DFT results

Q: What does r²SCAN give for the (110) surface of Heusler MnNi2Sb in Fm-3m (6.3 Å film) (remark: doubtful: it includes the strain energy of another functional's geometry)?
A: The E_surf is 1.04 J m⁻².